DFT results

compound	symmetry	method	result
ordered Sc0.5Al0.5N	Pmc21	r2SCAN meta-GGA	elastic tensor component C11 291 GPa; elastic tensor component C12 139 GPa; elastic tensor component C13 126 GPa; elastic tensor component C22 301 GPa; elastic tensor component C23 155 GPa; elastic tensor component C33 146 GPa
ordered Cd0.5Zn0.5O	P3m1	r2SCAN meta-GGA	elastic tensor component C11 148 GPa; elastic tensor component C12 95.8 GPa; elastic tensor component C13 101 GPa; elastic tensor component C33 206 GPa; elastic tensor component C44 17.6 GPa; elastic tensor component C14 -1.9 GPa
F6GaInSi	P3m1	r2SCAN meta-GGA	elastic tensor component C11 31.5 GPa; elastic tensor component C12 25.6 GPa; elastic tensor component C13 10.7 GPa; elastic tensor component C33 19.2 GPa; elastic tensor component C44 8.0 GPa; elastic tensor component C14 0.8 GPa
CdCu2GeS3Se	Cm	r2SCAN meta-GGA	elastic tensor component C46 -0.2 GPa
SiSe2 (silicon diselenide)	I-42d	r2SCAN+rVV10 and r2SCAN	elastic tensor component C11 53.0 GPa; elastic tensor component C12 -0.5 GPa; elastic tensor component C13 27.8 GPa; elastic tensor component C33 46.5 GPa; elastic tensor component C44 33.4 GPa; elastic tensor component C66 14.1 GPa
CoAsS	Pca21	r2SCAN meta-GGA	elastic tensor component C11 344 GPa; elastic tensor component C12 41.3 GPa; elastic tensor component C13 44.3 GPa; elastic tensor component C22 349 GPa; elastic tensor component C23 41.0 GPa; elastic tensor component C33 344 GPa
S5Sr2ZnZr	Cmc21	r2SCAN meta-GGA	elastic tensor component C11 127 GPa; elastic tensor component C12 29.2 GPa; elastic tensor component C13 29.8 GPa; elastic tensor component C22 79.8 GPa; elastic tensor component C23 40.3 GPa; elastic tensor component C33 71.5 GPa
CdSiN2	Pna21	r2SCAN meta-GGA	elastic tensor component C44 104 GPa; elastic tensor component C55 71.5 GPa; elastic tensor component C66 112 GPa
Al8SiO14	Pmc21	r2SCAN meta-GGA	elastic tensor component C44 65.7 GPa; elastic tensor component C55 70.1 GPa; elastic tensor component C66 91.6 GPa
GdFe3(BO3)4 (gadolinium iron borate)	R32	r2SCAN+U and HSE06	elastic tensor component C11 338 GPa; elastic tensor component C12 188 GPa; elastic tensor component C13 111 GPa; elastic tensor component C33 214 GPa; elastic tensor component C44 50.5 GPa; elastic tensor component C14 28.8 GPa
CoKO2	I-42d	r2SCAN+U and HSE06	elastic tensor component C11 139 GPa; elastic tensor component C12 41.6 GPa; elastic tensor component C13 45.2 GPa; elastic tensor component C33 62.7 GPa; elastic tensor component C44 33.4 GPa; elastic tensor component C66 16.6 GPa
AsP5	Cm	r2SCAN+rVV10 and r2SCAN	elastic tensor component C46 4.7 GPa